Calculated properties

| formula | space group | system | method | ionization energy [eV] | expt. |
|---|---|---|---|---|---|
| NaLaOSe(11-20) surface | R3m, no. 160 | film thickness 8.0 Å | DFT-PBE | 4.63 | - |
| rock-salt BaO(110) surface | Fm-3m, no. 225 | film thickness 11.9 Å | HSE06@PBE | 3.83 | BaO (Fm-3m): ionisation energy 5 eV (photoemission threshold) |
| wurtzite AlN(10-10) surface | - | film thickness 16.2 Å | DFT-r2SCAN | 5.81 | AlN (P63mc): ionisation energy 9.5 eV (air-exposed epitaxial film, unchanged after sputter and anneal, synchrotron ARUPS) |
| HfSiO4 | I41/amd | (110) surface, 7.0 Å film | DFT (LDA) | 8.04 | - |
| ordered AlAs$_{0.5}$P$_{0.5}$(010) surface | Pmc2$_1$, no. 26 | film thickness 13.6 Å | DFT-PBE | 5.33 | - |
| InGaNAs | - | (11-20) slab, slab thickness of about 7 Å, indexed in the ordered cell, As atoms nearest the surface replaced with Sb | HSEsol | 4.79 | - |
| BaZnO$_2$(10-10) surface | P3$_1$21, no. 152 | film thickness 17.0 Å | vdW-DF-C09 | 3.63 | - |
| tetragonal BiOCl | P4/nmm | sheet, 1 layer | PBE+D3(BJ) | 7.45 | - |